Simulation summary

interstitial C near the interface of SiO2 on 4H-SiC(11-20) (0.7 Å into the 4H-SiC from interface 2, bonded to 1 C + 3 Si at charge +2, bonded to 1 C + 3 Si at charge -2) was studied in HISS (remark: one site in one model; a metastable level in HSE06; includes a wider rearrangement of the stack; the defect moves or rebonds away from this site; not converged with the cell's size; the same calculation in HSE06 missed its lab check), where its (0/-1) charge transition level above the VBM of 4H-SiC equals 3.25 eV and its (-1/-2) charge transition level above the VBM of 4H-SiC equals 2.52 eV.